Simulation summary

ordered Cs0.5Na0.5C (space group Pmmn) | rMS-RPBEl | ΔE_f: 0.16 eV per atom